DFT results

At the MS-PBEl level, Hf3Ti2In (Cmmm) (at 1.5 GPa) shows a near-Fermi-level density of states (DOS, window half-width ≈ 0.2 eV) of 1.235 states/eV per atom.
At the r²SCAN level, rhombohedral YScAs2 (R-3m) (fixed YScSb2 cell) shows a near-Fermi-level density of states (DOS, window half-width ≈ 0.2 eV) of 0.064 states/eV per atom.
According to DFT-LDA, trigonal In2AlNSb2 (P3m1) (under 6 GPa pressure) has a near-Fermi-level density of states (DOS, window half-width ≈ 0.2 eV) of 0.241 states/eV per atom.
At the GGA-PBEsol level, D019 Fe3Ga (P63/mmc) (-0.8% biaxial strain in the (10-10) plane) shows a near-Fermi-level density of states (DOS, window half-width ≈ 0.2 eV) of 0.788 states/eV per atom, a near-EF spin polarization of 19.19 %, a maximum spin magnetic moment on a single atom of 2.133 μ_B, an elastic strain energy of 1.324 meV/atom and an average in-plane stress (tensile positive) of -2.325 GPa. Experimentally, unstrained Fe3Ga (Fm-3m) has an ordered moment of 2.18 μB (for Fe, 298 K, site D).
At the r²SCAN+SOC level, trigonal Hf3C2N (P-3m1) (under +1.8% shear between [0001] and [1-100]) shows a near-Fermi-level density of states (DOS, window half-width ≈ 0.2 eV) of 0.148 states/eV per atom, an elastic strain energy of 2.431 meV/atom and a τ of 3.623 GPa.
According to rVV10, rhombohedral ZrTe2 (R-3m) ([11-20] axis strained uniaxially by +1.2%) has a near-Fermi-level density of states (DOS, window half-width ≈ 0.2 eV) of 0.292 states/eV per atom, a mean magnitude of the group velocity on the Fermi surface of 4.435 10⁵ m/s, an elastic strain energy of 0.735 meV/atom and a σ (uniaxial, tension positive) of 0.660 GPa.
According to r²SCAN+SOC, orthorhombic W2IrNi (Pmm2) ([100] axis strained uniaxially by -3%) has a near-Fermi-level density of states (DOS, window half-width ≈ 0.2 eV) of 0.628 states/eV per atom, a mean magnitude of the group velocity on the Fermi surface of 4.175 10⁵ m/s, an elastic strain energy of 21.20 meV/atom and a σ (uniaxial, tension positive) of -16.67 GPa.
According to GGA-PBEsol, orthorhombic TaMoAs2 (Imm2) (+2% (100) biaxial strain) has a near-Fermi-level density of states (DOS, window half-width ≈ 0.2 eV) of 0.388 states/eV per atom, a mean magnitude of the group velocity on the Fermi surface of 4.447 10⁵ m/s, a direction-averaged Drude plasma frequency of 3.587 eV, a product of resistivity and electron mean free path, averaged over directions of 18.41 10⁻¹⁶ Ω m², an elastic strain energy of 12.23 meV/atom and an average in-plane stress (tensile positive) of 5.828 GPa.
According to HSEsol+SOC, Mo3SSe2Te3 (P3m1) has a near-Fermi-level density of states (DOS, window half-width ≈ 0.2 eV) of 0.250 states/eV per atom.
According to AM05, hexagonal W2AlC (P63/mmc) has a near-Fermi-level density of states (DOS, window half-width ≈ 0.2 eV) of 0.604 states/eV per atom.
According to optB88-vdW, TaAl2 (Pmmn) has a near-Fermi-level density of states (DOS, window half-width ≈ 0.2 eV) of 0.507 states/eV per atom.
At the rev-vdW-DF2 level, tetragonal MnFe2Al3 (P4/mmm) shows a near-Fermi-level density of states (DOS, window half-width ≈ 0.2 eV) of 0.982 states/eV per atom, a near-EF spin polarization of -65.48 % and a maximum spin magnetic moment on a single atom of 2.128 μ_B.
According to GGA-PBEsol, tetragonal FeCo2AlC (P4/mmm) has a near-Fermi-level density of states (DOS, window half-width ≈ 0.2 eV) of 0.658 states/eV per atom, a near-EF spin polarization of -26.61 %, a polycrystalline shear modulus in the Voigt-Reuss-Hill approximation of 141.9 GPa, a Hill-averaged Young's modulus of 359.3 GPa, an elastic tensor component C11 of 516.9 GPa and an elastic tensor component C12 of 121.9 GPa.
According to HISS, orthorhombic TaPd2 (Immm) ([001] axis strained uniaxially by -0.75%) (remark: doubtful: it relaxed to a cell whose proportions differ from the given one's by over 8%) has a near-Fermi-level density of states (DOS, window half-width ≈ 0.2 eV) of 0.426 states/eV per atom, a mean magnitude of the group velocity on the Fermi surface of 5.801 10⁵ m/s, an elastic strain energy of 0.802 meV/atom and a σ (uniaxial, tension positive) of -2.045 GPa.
At the HSE level, trigonal EuMn2As2 (P-3m1) (remark: not the ground state) shows a near-Fermi-level density of states (DOS, window half-width ≈ 0.2 eV) of 0.053 states/eV per atom, a near-EF spin polarization of -34.53 % and a maximum spin magnetic moment on a single atom of 7.046 μ_B.
At the r²SCAN+SOC level, hexagonal ZrCu3 (P63/mmc) shows a near-Fermi-level density of states (DOS, window half-width ≈ 0.2 eV) of 0.703 states/eV per atom.
According to HSE, hexagonal SrPdSb (P-6m2) (under uniaxial strain of +3% in the [1-100] direction, other dimensions fixed) has a near-Fermi-level density of states (DOS, window half-width ≈ 0.2 eV) of 0.479 states/eV per atom, a mean magnitude of the group velocity on the Fermi surface of 6.216 10⁵ m/s and a σ (uniaxial, tension positive) of 2.777 GPa.
According to OFR2, rhombohedral Hf3BN (R3m) has a near-Fermi-level density of states (DOS, window half-width ≈ 0.2 eV) of 0.626 states/eV per atom.
According to HSE, Sc2TeSe (P-6m2) (+3% uniaxial strain along [0001]) has a near-Fermi-level density of states (DOS, window half-width ≈ 0.2 eV) of 0.547 states/eV per atom and a mean magnitude of the group velocity on the Fermi surface of 3.555 10⁵ m/s.
At the DFT-LDA level, hexagonal SnSi3 (P-6m2) ([0001] axis strained uniaxially by +1%) shows a near-Fermi-level density of states (DOS, window half-width ≈ 0.2 eV) of 0.121 states/eV per atom.
According to r²SCAN, tetragonal HfZnBi (I4/mmm) (fixed TiZnBi cell) has a near-Fermi-level density of states (DOS, window half-width ≈ 0.2 eV) of 0.402 states/eV per atom.
At the HSE level, trigonal Hf2TaNbN4 (P3m1) shows a near-Fermi-level density of states (DOS, window half-width ≈ 0.2 eV) of 0.158 states/eV per atom.
According to optB88-vdW, tetragonal Ag2HOCl (P4mm) has a near-Fermi-level density of states (DOS, window half-width ≈ 0.2 eV) of 0.066 states/eV per atom.
At the OFR2 level, NbFe2In (Fm-3m) (+2% biaxial strain in the (110) plane) shows a near-Fermi-level density of states (DOS, window half-width ≈ 0.2 eV) of 0.271 states/eV per atom, a mean magnitude of the group velocity on the Fermi surface of 1.403 10⁵ m/s, an elastic strain energy of 12.29 meV/atom and an average in-plane stress (tensile positive) of 6.979 GPa.
At the r²SCAN level, tetragonal LaPtGe3 (I4mm) (under uniaxial strain of +3% in the [001] direction, other dimensions fixed) shows a near-Fermi-level density of states (DOS, window half-width ≈ 0.2 eV) of 0.250 states/eV per atom, an elastic strain energy of 8.812 meV/atom and a σ (uniaxial, tension positive) of 4.386 GPa.
At the HSE level, rhombohedral SrNiZnGa (R3m) (fixed SrAgZnGa cell) shows a near-Fermi-level density of states (DOS, window half-width ≈ 0.2 eV) of 0.533 states/eV per atom and a mean magnitude of the group velocity on the Fermi surface of 5.328 10⁵ m/s.
At the GGA-PBEsol level, tetragonal ZrVAg (P4/nmm) (under 5 GPa pressure) shows a near-Fermi-level density of states (DOS, window half-width ≈ 0.2 eV) of 0.770 states/eV per atom.
At the GGA-PBEsol level, La2Ni2GaAs (P-6m2) shows a near-Fermi-level density of states (DOS, window half-width ≈ 0.2 eV) of 0.779 states/eV per atom, a polycrystalline shear modulus in the Voigt-Reuss-Hill approximation of 12.57 GPa, a Hill-averaged Young's modulus of 36.08 GPa, an elastic tensor component C11 of 132.8 GPa, an elastic tensor component C12 of 107.1 GPa and an elastic tensor component C13 of 67.67 GPa.
At the GGA-PBEsol level, orthorhombic TaNbGe2Si2 (Amm2) shows a near-Fermi-level density of states (DOS, window half-width ≈ 0.2 eV) of 0.293 states/eV per atom, a polycrystalline shear modulus in the Voigt-Reuss-Hill approximation of 135.5 GPa, a Hill-averaged Young's modulus of 322.4 GPa, a direction-averaged Drude plasma frequency of 5.433 eV, a product of resistivity and electron mean free path, averaged over directions of 13.34 10⁻¹⁶ Ω m² and an isotropic Poisson ratio (VRH) of 0.190.
At the WC level, hexagonal ZrIrAl (P63/mmc) shows a near-Fermi-level density of states (DOS, window half-width ≈ 0.2 eV) of 0.447 states/eV per atom.
According to DFT-LDA, orthorhombic Mn2OsSi (Pmmm) (+1.2% (100) biaxial strain) (remark: doubtful) has a near-Fermi-level density of states (DOS, window half-width ≈ 0.2 eV) of 0.712 states/eV per atom, a mean magnitude of the group velocity on the Fermi surface of 2.293 10⁵ m/s, a near-EF spin polarization of 66.87 % and a maximum spin magnetic moment on a single atom of 2.443 μ_B.
According to DFT-LDA, trigonal TaMoSe2Te2 (P3m1) (+0.8% (0001) biaxial strain) has a near-Fermi-level density of states (DOS, window half-width ≈ 0.2 eV) of 0.508 states/eV per atom.